PBE+U run on monoclinic Fe2NiAs2O8 (P2_1/c) finished: enthalpy of formation = -1.66 eV per atom
PBEsol run on orthorhombic MoRuN2 (Cmc2_1) (remark: doubtful: it includes the strain energy of another functional's geometry) finished: enthalpy of formation = -0.07 eV per atom
PBEsol run on WC-type NbN finished: enthalpy of formation = -1.37 eV per atom; vs experiment: NbN (phase not stated): formation enthalpy -236.4 kJ/mol, or -1.225 eV/atom (298.15 K)
PBE+U run on Mn2WO6 (Cmce) finished: enthalpy of formation = -1.91 eV per atom